Q: What does GGA-PBE give for Mn$_{3}$Co$_{3}$Sn$_{2}$ [P-4m2]?
A: The net moment is 1.47 μB/atom.

Q: What does DFT-LDA give for InVP2Cl2 [#6]?
A: The net moment is 0.33 μB/atom.

Q: What does GGA-PBEsol give for TiV$_{3}$O$_{8}$ [Cm] (-1.2% isotropic strain within the (001) plane)?
A: The net moment is 0.25 μB/atom.

Q: What does r²SCAN give for Cd$_{3}$FeC$_{4}$O$_{12}$ [P-1]?
A: The net moment is 0.20 μB/atom.

Task: estimate the GGA-PBE result for Sn2RuTaO6 [Fm-3m].
Answer: net moment 0.10 μB/atom

Q: What does GGA-PBE give for a two-dimensional structure of HfVSe$_{2}$Te$_{2}$ (uniaxial strain of -1% parallel to the shortest primitive vector)?
A: The net moment is 0.23 μB/atom.

Task: estimate the r2SCAN+rVV10 result for ordered FeS$_{0.25}$Te$_{0.75}$ [I4mm].
Answer: net moment 1.20 μB/atom

Task: estimate the r2SCAN+rVV10 result for Pb$_{2}$ZrRuO$_{6}$ [P4/mmm].
Answer: net moment 0.22 μB/atom

Task: estimate the GGA-PBE result for RhCo [R-3m].
Answer: net moment 1.09 μB/atom

Q: What does GGA-PBEsol give for K2CoNiO4 [P-3m1]?
A: The net moment is 0.13 μB/atom.

Task: estimate the GGA-PBE result for PbRuO3 [R3m] (remark: not the ground state).
Answer: net moment 0.36 μB/atom

Task: estimate the WC result for calcite-type NiCO$_{3}$ ((0001) in-plane biaxial strain of +1%, no out-of-plane cell relaxation).
Answer: net moment 0.00 μB/atom

Q: What does r²SCAN give for NiFe [R-3m]?
A: The net moment is 1.75 μB/atom.
As measured, Fe0.5Ni0.5 (alloy, Fm-3m) has a saturation moment per atom of 1.56 μB (single crystal, 300 K, disordered, volume magnetization).

Q: What does revPBE give for RhCo$_{4}$Ag [P-6] (+4.5% isotropic strain within the (10-10) plane)?
A: The net moment is 1.36 μB/atom.

Task: estimate the DFT-LDA result for CaY$_{2}$CrO$_{6}$ [R-3] (at p = 4 GPa).
Answer: net moment 0.20 μB/atom

Q: What does GGA-PBE give for Ir$_{3}$Co [Cmmm] (+0.75% isotropic strain within the (001) plane)?
A: The net moment is 0.00 μB/atom.

Q: What does optB86b-vdW give for W3Mn3B4 [Amm2] (+3% uniaxial strain along [001])?
A: The net moment is 0.51 μB/atom.

Q: What does r²SCAN give for TlBiCr$_{2}$O$_{6}$ [Pmm2] (constrained to the TlBiMo$_{2}$O$_{6}$ lattice)?
A: The net moment is 0.41 μB/atom.

Q: What does GGA-PBE give for Ni3Sb [R-3m] (on the lattice of Ni3Ru)?
A: The net moment is 0.19 μB/atom.

Task: estimate the GGA-PBE result for IrCoAl2 [P4/mmm] (+0.8% uniaxial strain along [100]).
Answer: net moment 0.06 μB/atom

Q: What does DFT-LDA give for MnCo2Ni [P4/mmm]?
A: The net moment is 0.81 μB/atom.

Task: estimate the GGA-PBEsol result for MnGa2Se4 [I-42m] (remark: not the ground state).
Answer: net moment 0.71 μB/atom

Task: estimate the GGA-PBEsol result for MnVCS [P3m1].
Answer: net moment 0.42 μB/atom

Q: What does DFT-LDA give for MnZnTe2 [Cm] (-0.75% biaxial strain in the (010) plane)?
A: The net moment is 0.00 μB/atom.